Task: estimate the transition-state theory on ωB97M-V//r2SCAN+rVV10 result for HfCl4 adsorbed on a full inhibitor layer of trimethoxy(phenyl)silane (bound by SiPh(OMe)3 + H* → SiC8H11O2* + CH4O; 2.1 per nm²), less one molecule per cell, on amorphous SiO2 film surface with an areal OH density of 4.1/nm² (1.45 nm² surface unit cell, gas-phase pressure of 10 Pa) (remark: not checked against measurements; one patch of a glass that a learned potential made; the reference layer relaxed to a lower form; the slab has a lower form; with estimated vibrations).
Answer: log10 of the equilibrium site occupancy (fraction of sites) by the intact molecule at 250 °C, neglecting reactions -0.1

Task: estimate the transition-state theory on r2SCAN+rVV10 result for tetrakis(dimethylamido)hafnium adsorbed on a full inhibitor layer of chlorotrimethylsilane (bound by SiMe3Cl → SiC3H8Cl* + ½ H2; 1.9 per nm²), less one molecule per cell, on clean Ru(0001) (1.57 nm² surface unit cell, gas-phase pressure of 10 Pa) (remark: not checked against measurements; the inhibitors move aside, over an unknown barrier; the reference layer relaxed to a lower form; with estimated vibrations).
Answer: log10 of the equilibrium site occupancy (fraction of sites) by the intact molecule at 250 °C, neglecting reactions 0.0

Task: estimate the transition-state theory on HSE06-D3(BJ)//r2SCAN+rVV10 result for (cyclopentadienyl)tris(dimethylamido)hafnium adsorbed on a full inhibitor layer of CF3COOH (bound by CF3COOH + NH2* → C2O2F3* + NH3; 3.4 per nm²), less one molecule per cell, on a-Si3N4 with an areal density of 4.3 per nm² for NH2 and 4.3 per nm² for NH (1.16 nm² surface unit cell, gas-phase pressure of 10 Pa) (remark: not checked against measurements; one patch of a glass that a learned potential made; the slab has a lower form; with estimated vibrations).
Answer: log10 of the equilibrium site occupancy (fraction of sites) by the intact molecule at 250 °C, neglecting reactions -7.0

Task: estimate the transition-state theory on r2SCAN+rVV10 result for bis(tert-butylimido)bis(dimethylamido)molybdenum adsorbed on a full inhibitor layer of butylphosphonic acid (bound by BuPO3H2 → PC4H10O3* + ½ H2; 5.9 per nm²), less one molecule per cell, on bare Mo(110) (1.54 nm² cell, gas at 10 Pa) (remark: not checked against measurements; the reference layer relaxed to a lower form; with estimated vibrations).
Answer: log10 of the equilibrium site occupancy (fraction of sites) by the intact molecule at 250 °C, neglecting reactions -10.2

Task: estimate the transition-state theory on rev-vdW-DF2//r2SCAN+rVV10 result for MoCl5 adsorbed on a full inhibitor layer of 1,3-dimethylimidazol-2-ylidene (bound by IMe → C5H7N2* + ½ H2; 3.4 per nm²), less one molecule per cell, on bare TiN(100) (1.78 nm² cell, gas at 10 Pa) (remark: not checked against measurements; its electronic state is in doubt; with estimated vibrations).
Answer: log10 of the equilibrium site occupancy (fraction of sites) by the intact molecule at 400 °C, neglecting reactions 0.0

Task: estimate the transition-state theory on optB88-vdW//r2SCAN+rVV10 result for (cyclopentadienyl)trimethoxohafnium adsorbed on a full inhibitor layer of bis(dimethylamino)dimethylsilane (bound by SiMe2(NMe2)2 → SiC4H12N* + C2H6N*; 1.3 per nm²), less one molecule per cell, on clean W(110) (1.48 nm² surface unit cell, gas-phase pressure of 10 Pa) (remark: not checked against measurements; with estimated vibrations).
Answer: log10 of the equilibrium site occupancy (fraction of sites) by the intact molecule at 250 °C, neglecting reactions 0.0

Q: What does transition-state theory on ωB97M-V//r2SCAN+rVV10 give for MoO2Cl2 adsorbed on a full inhibitor layer of CF3COOH (bound by CF3COOH + OH* → C2O2F3* + H2O; 3.6 per nm²), less one molecule per cell, on amorphous Al2O3 film surface with an areal OH density of 7.2/nm² (1.11 nm² surface unit cell, gas-phase pressure of 10 Pa) (remark: not checked against measurements; one patch of a glass that a learned potential made; the slab has a lower form; with estimated vibrations)?
A: The log10 of the equilibrium site occupancy (fraction of sites) by the intact molecule at 400 °C, neglecting reactions is -6.0.

Task: estimate the transition-state theory on r2SCAN+rVV10 result for AlCl3 adsorbed on clean Cu(111) (0.88 nm² surface unit cell, gas-phase pressure of 10 Pa).
Answer: log10 of the equilibrium site occupancy (fraction of sites) by the intact molecule at 250 °C, neglecting reactions 0.0

Q: What does transition-state theory on r2SCAN+rVV10 give for tetrakis(dimethylamido)hafnium adsorbed on a full inhibitor layer of (dimethylamino)trimethylsilane (bound by SiMe3(NMe2) + H* → SiC3H9* + C2H7N; 2.5 per nm²), less one molecule per cell, on amorphous HfO2 with 6.7 OH per nm² (1.19 nm² cell, gas at 10 Pa) (remark: not checked against measurements; one patch of a glass that a learned potential made; with estimated vibrations)?
A: The log10 of the equilibrium site occupancy (fraction of sites) by the intact molecule at 250 °C, neglecting reactions is -6.1.